Relaxed structures from a DFT study of the reaction SiH2Cl* + H* → SiH2* + HCl(g) (elimination from an adsorbed fragment; the group's Cl leaves with the other site's H) at two bonded surface atoms (Si-SiH2Cl and C-H) on otherwise H-covered 4H-SiC(11-20)

They can include metastable forms, forms that only their symmetry keeps from distorting, and reference structures, such as a clean host or a free molecule. Many lattices were held, and may come from another functional. Learned potentials proposed many of the starting structures, and made any amorphous part.

A slab (40 C, 1 Cl, 33 H and 41 Si atoms), relaxed in r2SCAN+rVV10 with the first 32 atoms held:
115
Lattice="10.6518 0 0 0 10.0684 0 0 0 25" pbc="T T F"
H 0.185 2.021 6
H 5.511 2.021 6
H 3.736 4.538 6
H 9.062 4.538 6
H 1.59 7.055 6
H 6.916 7.055 6
H 3.365 9.572 6
H 8.691 9.572 6
H 3.172 2.25 6.335
H 8.498 2.25 6.335
H 1.397 4.767 6.335
H 6.723 4.767 6.335
H 3.929 7.284 6.335
H 9.255 7.284 6.335
H 0.379 9.801 6.335
H 5.704 9.801 6.335
Si 2.663 0 7.217
Si 7.989 0 7.217
C 2.663 1.89 7.217
C 7.989 1.89 7.217
Si 0.888 2.517 7.217
Si 6.213 2.517 7.217
C 0.888 4.407 7.217
C 6.213 4.407 7.217
Si 4.438 5.034 7.217
Si 9.764 5.034 7.217
C 4.438 6.924 7.217
C 9.764 6.924 7.217
Si 0.888 7.551 7.217
Si 6.213 7.551 7.217
C 0.888 9.441 7.217
C 6.213 9.441 7.217
Si 5.316 0.004 8.738
Si 10.643 0.004 8.737
C 5.324 1.895 8.742
C 10.65 1.896 8.743
Si 3.555 2.522 8.738
Si 8.88 2.522 8.738
C 3.556 4.403 8.749
C 8.881 4.403 8.744
Si 1.786 5.039 8.739
Si 7.11 5.039 8.737
C 1.777 6.929 8.742
C 7.103 6.93 8.741
Si 3.546 7.555 8.738
Si 8.873 7.556 8.738
C 3.546 9.437 8.744
C 8.872 9.437 8.744
Si 2.658 0.004 10.277
Si 7.982 0.004 10.276
C 2.664 1.897 10.273
C 7.987 1.896 10.272
Si 0.891 2.521 10.276
Si 6.215 2.52 10.276
C 0.894 4.407 10.275
C 6.217 4.407 10.272
Si 4.444 5.038 10.286
Si 9.771 5.038 10.276
C 4.438 6.929 10.274
C 9.766 6.931 10.272
Si 0.886 7.555 10.276
Si 6.211 7.555 10.275
C 0.884 9.442 10.271
C 6.208 9.442 10.272
Si 5.318 0.004 11.809
Si 10.642 0.004 11.805
C 5.322 1.894 11.813
C 10.646 1.893 11.81
Si 3.554 2.521 11.809
Si 8.88 2.525 11.806
C 3.55 4.404 11.836
C 8.878 4.406 11.809
Si 1.78 5.039 11.813
Si 7.11 5.041 11.803
C 1.78 6.927 11.813
C 7.106 6.929 11.806
Si 3.548 7.558 11.807
Si 8.872 7.559 11.805
C 3.549 9.438 11.812
C 8.873 9.441 11.811
Si 2.651 0.008 13.332
Si 7.984 0.018 13.337
C 2.637 1.878 13.306
C 7.972 1.89 13.315
Si 0.888 2.52 13.333
Si 6.223 2.529 13.33
C 0.855 4.384 13.31
C 6.202 4.391 13.305
Si 9.761 5.049 13.335
C 4.463 6.933 13.318
C 9.78 6.92 13.312
Si 0.878 7.56 13.33
Si 6.219 7.562 13.332
C 0.906 9.421 13.305
C 6.24 9.425 13.309
Si 4.453 5.054 13.362
H 3.15 2.222 14.211
H 8.478 2.261 14.216
H 1.342 4.746 14.229
H 6.722 4.731 14.212
H 3.963 7.33 14.212
H 9.273 7.288 14.213
H 0.394 9.767 14.215
H 5.727 9.765 14.221
H 0.204 2.052 14.574
H 5.529 2.067 14.57
H 9.078 4.584 14.576
H 1.564 7.096 14.57
H 6.915 7.091 14.562
H 3.335 9.618 14.575
H 8.674 9.62 14.573
Si 3.711 4.598 15.567
H 3.464 3.198 15.992
H 2.532 5.404 15.976
Cl 5.299 5.28 16.715

A slab (40 C, 1 Cl, 33 H and 41 Si atoms), relaxed in r2SCAN+rVV10 with the first 32 atoms held:
115
Lattice="10.6518 0 0 0 10.0684 0 0 0 25" pbc="T T F"
H 0.185 2.021 6
H 5.511 2.021 6
H 3.736 4.538 6
H 9.062 4.538 6
H 1.59 7.055 6
H 6.916 7.055 6
H 3.365 9.572 6
H 8.691 9.572 6
H 3.172 2.25 6.335
H 8.498 2.25 6.335
H 1.397 4.767 6.335
H 6.723 4.767 6.335
H 3.929 7.284 6.335
H 9.255 7.284 6.335
H 0.379 9.801 6.335
H 5.704 9.801 6.335
Si 2.663 0 7.217
Si 7.989 0 7.217
C 2.663 1.89 7.217
C 7.989 1.89 7.217
Si 0.888 2.517 7.217
Si 6.213 2.517 7.217
C 0.888 4.407 7.217
C 6.213 4.407 7.217
Si 4.438 5.034 7.217
Si 9.764 5.034 7.217
C 4.438 6.924 7.217
C 9.764 6.924 7.217
Si 0.888 7.551 7.217
Si 6.213 7.551 7.217
C 0.888 9.441 7.217
C 6.213 9.441 7.217
Si 5.316 0.005 8.737
Si 10.642 0.005 8.737
C 5.324 1.895 8.742
C 10.65 1.896 8.742
Si 3.555 2.522 8.738
Si 8.88 2.522 8.738
C 3.555 4.403 8.749
C 8.881 4.403 8.744
Si 1.785 5.039 8.739
Si 7.11 5.039 8.737
C 1.777 6.929 8.742
C 7.103 6.93 8.742
Si 3.546 7.555 8.738
Si 8.872 7.556 8.738
C 3.546 9.437 8.744
C 8.872 9.437 8.744
Si 2.657 0.004 10.276
Si 7.982 0.004 10.276
C 2.663 1.897 10.272
C 7.988 1.897 10.272
Si 0.89 2.521 10.276
Si 6.215 2.521 10.276
C 0.894 4.408 10.275
C 6.217 4.408 10.272
Si 4.444 5.039 10.286
Si 9.771 5.039 10.276
C 4.438 6.93 10.274
C 9.765 6.931 10.272
Si 0.886 7.555 10.275
Si 6.211 7.556 10.275
C 0.883 9.442 10.271
C 6.208 9.442 10.271
Si 5.318 0.005 11.808
Si 10.642 0.005 11.805
C 5.321 1.894 11.811
C 10.646 1.894 11.811
Si 3.554 2.522 11.807
Si 8.879 2.526 11.806
C 3.549 4.405 11.835
C 8.878 4.407 11.81
Si 1.78 5.04 11.813
Si 7.11 5.042 11.803
C 1.78 6.928 11.811
C 7.106 6.929 11.807
Si 3.548 7.559 11.806
Si 8.872 7.56 11.805
C 3.549 9.439 11.811
C 8.873 9.442 11.812
Si 2.651 0.01 13.331
Si 7.983 0.019 13.337
C 2.638 1.879 13.303
C 7.97 1.891 13.315
Si 0.889 2.522 13.333
Si 6.221 2.53 13.329
C 0.857 4.386 13.31
C 6.2 4.392 13.304
Si 9.762 5.051 13.336
C 4.463 6.934 13.316
C 9.781 6.922 13.312
Si 0.879 7.562 13.329
Si 6.218 7.564 13.332
C 0.907 9.422 13.305
C 6.239 9.426 13.308
Si 4.453 5.055 13.361
H 3.152 2.223 14.207
H 8.476 2.262 14.216
H 6.72 4.73 14.212
H 1.344 4.751 14.228
H 3.962 7.331 14.21
H 9.275 7.292 14.214
H 0.395 9.767 14.215
H 5.725 9.768 14.218
H 0.205 2.054 14.575
H 5.524 2.07 14.569
H 9.079 4.586 14.576
H 1.566 7.099 14.568
H 6.912 7.092 14.563
H 3.336 9.62 14.573
H 8.67 9.622 14.575
Si 3.698 4.612 15.564
H 3.35 3.23 15.975
H 2.576 5.495 15.973
Cl 5.323 5.173 16.724

A slab (40 C, 1 Cl, 33 H and 41 Si atoms), relaxed in r2SCAN+rVV10 with the first 32 atoms held:
115
Lattice="10.6518 0 0 0 10.0684 0 0 0 25" pbc="T T F"
H 0.185 2.021 6
H 5.511 2.021 6
H 3.736 4.538 6
H 9.062 4.538 6
H 1.59 7.055 6
H 6.916 7.055 6
H 3.365 9.572 6
H 8.691 9.572 6
H 3.172 2.25 6.335
H 8.498 2.25 6.335
H 1.397 4.767 6.335
H 6.723 4.767 6.335
H 3.929 7.284 6.335
H 9.255 7.284 6.335
H 0.379 9.801 6.335
H 5.704 9.801 6.335
Si 2.663 0 7.217
Si 7.989 0 7.217
C 2.663 1.89 7.217
C 7.989 1.89 7.217
Si 0.888 2.517 7.217
Si 6.213 2.517 7.217
C 0.888 4.407 7.217
C 6.213 4.407 7.217
Si 4.438 5.034 7.217
Si 9.764 5.034 7.217
C 4.438 6.924 7.217
C 9.764 6.924 7.217
Si 0.888 7.551 7.217
Si 6.213 7.551 7.217
C 0.888 9.441 7.217
C 6.213 9.441 7.217
Si 5.317 0.004 8.735
Si 10.641 0.004 8.736
C 5.324 1.897 8.735
C 10.648 1.895 8.74
Si 3.555 2.522 8.737
Si 8.88 2.522 8.737
C 8.878 4.402 8.746
Si 1.785 5.039 8.739
C 1.777 6.93 8.742
C 7.103 6.928 8.741
Si 3.546 7.555 8.736
Si 8.872 7.556 8.737
C 3.547 9.437 8.743
C 8.872 9.436 8.743
C 3.558 4.403 8.753
Si 7.108 5.038 8.753
Si 2.653 0.006 10.272
Si 7.983 0.003 10.275
C 2.657 1.897 10.267
C 7.989 1.897 10.27
Si 0.887 2.521 10.273
Si 6.216 2.524 10.266
C 0.887 4.408 10.27
C 6.224 4.41 10.312
Si 4.447 5.037 10.292
Si 9.766 5.039 10.276
C 4.438 6.928 10.269
C 9.764 6.931 10.272
Si 6.214 7.548 10.274
Si 0.884 7.556 10.274
C 0.881 9.442 10.269
C 6.21 9.436 10.266
Si 5.313 0.006 11.791
Si 10.644 0.004 11.806
C 5.313 1.889 11.772
C 10.65 1.893 11.808
Si 3.547 2.513 11.803
Si 8.885 2.525 11.804
C 3.519 4.393 11.828
C 8.89 4.406 11.819
Si 1.764 5.04 11.81
C 1.778 6.929 11.81
C 7.108 6.924 11.81
Si 3.545 7.57 11.792
Si 8.874 7.558 11.806
C 3.542 9.446 11.806
C 8.875 9.439 11.81
Si 7.12 5.035 11.882
Si 2.657 0.016 13.337
Si 7.979 0.019 13.33
C 2.644 1.886 13.316
C 7.967 1.887 13.298
Si 0.891 2.522 13.332
Si 6.212 2.502 13.284
C 0.862 4.387 13.32
Si 4.445 5.072 13.304
Si 9.778 5.056 13.333
C 4.464 6.943 13.289
C 9.786 6.925 13.316
Si 0.887 7.565 13.333
Si 6.219 7.582 13.313
C 0.912 9.425 13.308
C 6.232 9.438 13.291
C 6.204 4.371 13.374
H 3.154 2.265 14.212
H 8.445 2.255 14.215
H 1.394 4.734 14.221
H 3.955 7.304 14.192
H 9.277 7.297 14.214
H 0.396 9.77 14.217
H 5.719 9.772 14.204
H 5.479 1.948 14.451
H 6.935 7.151 14.54
H 0.2 2.051 14.567
H 9.073 4.606 14.578
H 1.578 7.092 14.569
H 3.345 9.612 14.572
H 8.658 9.623 14.573
Si 5.597 4.602 15.179
H 5.651 3.398 16.027
H 9.05 3.702 16.013
H 6.024 5.781 15.969
Cl 8.805 2.886 16.985

A slab (40 C, 1 Cl, 33 H and 41 Si atoms), relaxed in r2SCAN+rVV10 with the first 32 atoms held:
115
Lattice="10.6518 0 0 0 10.0684 0 0 0 25" pbc="T T F"
H 0.185 2.021 6
H 5.511 2.021 6
H 3.736 4.538 6
H 9.062 4.538 6
H 1.59 7.055 6
H 6.916 7.055 6
H 3.365 9.572 6
H 8.691 9.572 6
H 3.172 2.25 6.335
H 8.498 2.25 6.335
H 1.397 4.767 6.335
H 6.723 4.767 6.335
H 3.929 7.284 6.335
H 9.255 7.284 6.335
H 0.379 9.801 6.335
H 5.704 9.801 6.335
Si 2.663 0 7.217
Si 7.989 0 7.217
C 2.663 1.89 7.217
C 7.989 1.89 7.217
Si 0.888 2.517 7.217
Si 6.213 2.517 7.217
C 0.888 4.407 7.217
C 6.213 4.407 7.217
Si 4.438 5.034 7.217
Si 9.764 5.034 7.217
C 4.438 6.924 7.217
C 9.764 6.924 7.217
Si 0.888 7.551 7.217
Si 6.213 7.551 7.217
C 0.888 9.441 7.217
C 6.213 9.441 7.217
Si 5.317 0.004 8.735
Si 10.641 0.004 8.736
C 5.324 1.897 8.736
C 10.649 1.896 8.74
Si 3.555 2.522 8.737
Si 8.88 2.522 8.737
C 8.879 4.403 8.745
Si 1.785 5.039 8.74
C 1.777 6.929 8.742
C 7.103 6.928 8.74
Si 3.546 7.555 8.736
Si 8.873 7.556 8.738
C 3.547 9.437 8.743
C 8.872 9.436 8.743
C 3.558 4.403 8.753
Si 7.109 5.038 8.752
Si 2.652 0.006 10.272
Si 7.984 0.003 10.276
C 2.658 1.897 10.268
C 7.989 1.897 10.271
Si 0.887 2.521 10.274
Si 6.217 2.525 10.265
C 0.888 4.408 10.271
C 6.224 4.411 10.31
Si 4.448 5.037 10.292
Si 9.767 5.039 10.278
C 4.438 6.928 10.27
C 9.764 6.931 10.273
Si 6.214 7.549 10.273
Si 0.883 7.555 10.275
C 0.881 9.441 10.27
C 6.21 9.437 10.266
Si 5.313 0.007 11.791
Si 10.644 0.004 11.807
C 5.313 1.89 11.773
C 10.65 1.893 11.81
Si 3.546 2.512 11.804
Si 8.885 2.528 11.804
C 3.52 4.393 11.83
C 8.892 4.407 11.817
Si 1.761 5.039 11.813
C 1.779 6.927 11.809
C 7.109 6.924 11.809
Si 3.543 7.569 11.792
Si 8.877 7.557 11.812
C 3.543 9.445 11.807
C 8.875 9.439 11.812
Si 7.128 5.036 11.875
Si 2.655 0.014 13.337
Si 7.982 0.02 13.333
C 2.643 1.885 13.316
C 7.968 1.89 13.302
Si 0.89 2.523 13.335
Si 6.215 2.504 13.281
C 0.861 4.387 13.321
Si 4.45 5.07 13.298
C 4.465 6.94 13.291
C 9.786 6.921 13.319
Si 0.885 7.56 13.334
Si 6.218 7.586 13.307
C 0.912 9.422 13.307
C 6.233 9.441 13.29
C 6.209 4.376 13.367
Si 9.768 5.048 13.354
H 3.153 2.263 14.213
H 8.451 2.276 14.21
H 1.386 4.731 14.225
H 3.952 7.302 14.191
H 9.291 7.29 14.227
H 0.397 9.765 14.216
H 5.717 9.773 14.203
H 5.477 1.967 14.455
H 6.937 7.158 14.534
H 0.202 2.045 14.568
H 9.066 4.576 14.58
H 1.584 7.09 14.567
H 3.346 9.613 14.572
H 8.656 9.619 14.577
Si 5.618 4.599 15.166
H 6.018 5.802 15.947
H 5.765 3.425 16.049
H 7.742 6.437 16.428
Cl 8.859 6.691 17.017

A slab (40 C, 32 H and 41 Si atoms), relaxed in r2SCAN+rVV10 with the first 32 atoms held:
113
Lattice="10.6518 0 0 0 10.0684 0 0 0 25" pbc="T T F"
H 0.185 2.021 6
H 5.511 2.021 6
H 3.736 4.538 6
H 9.062 4.538 6
H 1.59 7.055 6
H 6.916 7.055 6
H 3.365 9.572 6
H 8.691 9.572 6
H 3.172 2.25 6.335
H 8.498 2.25 6.335
H 1.397 4.767 6.335
H 6.723 4.767 6.335
H 3.929 7.284 6.335
H 9.255 7.284 6.335
H 0.379 9.801 6.335
H 5.704 9.801 6.335
Si 2.663 0 7.217
Si 7.989 0 7.217
C 2.663 1.89 7.217
C 7.989 1.89 7.217
Si 0.888 2.517 7.217
Si 6.213 2.517 7.217
C 0.888 4.407 7.217
C 6.213 4.407 7.217
Si 4.438 5.034 7.217
Si 9.764 5.034 7.217
C 4.438 6.924 7.217
C 9.764 6.924 7.217
Si 0.888 7.551 7.217
Si 6.213 7.551 7.217
C 0.888 9.441 7.217
C 6.213 9.441 7.217
Si 5.317 0.004 8.735
Si 10.641 0.004 8.736
C 5.324 1.897 8.735
C 10.648 1.895 8.74
Si 3.555 2.522 8.737
Si 8.88 2.522 8.737
C 8.878 4.403 8.746
Si 1.785 5.039 8.74
C 1.777 6.93 8.742
C 7.103 6.928 8.741
Si 3.546 7.555 8.736
Si 8.872 7.556 8.738
C 3.546 9.437 8.743
C 8.872 9.436 8.743
C 3.557 4.403 8.753
Si 7.108 5.038 8.752
Si 2.652 0.005 10.271
Si 7.983 0.004 10.275
C 2.657 1.897 10.267
C 7.989 1.897 10.27
Si 0.886 2.522 10.273
Si 6.216 2.525 10.264
C 0.887 4.408 10.27
C 6.224 4.411 10.31
Si 4.447 5.037 10.292
Si 9.766 5.039 10.278
C 4.438 6.928 10.27
C 9.764 6.931 10.272
Si 6.214 7.548 10.274
Si 0.883 7.555 10.274
C 0.881 9.441 10.269
C 6.21 9.436 10.266
Si 5.313 0.007 11.79
Si 10.643 0.005 11.805
C 5.312 1.89 11.771
C 10.649 1.893 11.809
Si 3.546 2.513 11.802
Si 8.884 2.529 11.803
C 3.519 4.393 11.829
C 8.891 4.407 11.819
Si 1.762 5.039 11.811
C 1.778 6.928 11.81
C 7.108 6.924 11.81
Si 3.544 7.569 11.793
Si 8.875 7.557 11.809
C 3.543 9.446 11.806
C 8.874 9.44 11.811
Si 7.124 5.036 11.878
Si 2.656 0.015 13.335
Si 7.978 0.022 13.329
C 2.643 1.886 13.314
C 7.965 1.891 13.301
Si 0.891 2.525 13.332
Si 6.21 2.506 13.28
C 0.861 4.388 13.32
Si 4.446 5.069 13.304
C 4.464 6.941 13.291
C 9.785 6.923 13.318
Si 0.884 7.562 13.332
Si 6.219 7.583 13.312
C 0.911 9.424 13.307
C 6.232 9.44 13.29
C 6.205 4.375 13.368
Si 9.768 5.05 13.351
H 3.154 2.265 14.21
H 8.447 2.278 14.209
H 1.393 4.731 14.221
H 3.954 7.302 14.193
H 9.275 7.298 14.215
H 0.395 9.77 14.215
H 5.717 9.773 14.202
H 5.473 1.959 14.449
H 6.935 7.155 14.54
H 0.202 2.051 14.568
H 9.074 4.587 14.586
H 1.578 7.094 14.568
H 3.345 9.614 14.571
H 8.654 9.626 14.574
Si 5.617 4.608 15.173
H 5.721 3.409 16.03
H 6.037 5.791 15.961
